| Crystal | Case | Functional | Remark | Ordinary Hall coefficient R0 at 295 K in a weak field parallel to a (negative for electron-like carriers) [×10⁻¹⁰ m³/C] | Ordinary low-field Hall coefficient RH for B ∥ b at 295 K (negative for electrons) [×10⁻¹⁰ m³/C] | Initial slope dρ_H/dB of the ordinary Hall resistivity at 295 K for B ∥ c (negative if electron-like) [×10⁻¹⁰ m³/C] | Direction-averaged initial slope dρ_H/dB of the ordinary Hall resistivity at 295 K (negative if electron-like) [×10⁻¹⁰ m³/C] |
|---|---|---|---|---|---|---|---|
| TiNiSi-type LaPtSn | relaxed using the r2SCAN functional, b the shortest axis and c the longest | r2SCAN with spin–orbit coupling + Boltzmann transport with a constant relaxation time | the same calculation in r2SCAN missed its lab check on Hall coefficients for a constant mean free path; the mean Hall coefficient's sign depends on the scattering that is assumed; so anisotropic that a polycrystal's value can lie far from the mean | 8.35 | -3.36 | 6.26 | 3.75 |